Simulation summary

At the MS1 level, Zn3Hg5Se4Te4 [#8] (remark: doubtful: it includes the strain energy of another functional's geometry) shows an energy of mixing ΔE_mix (reference states: Zn2SeTe and Hg2SeTe, both in space group P3m1) of 13.34 meV per atom.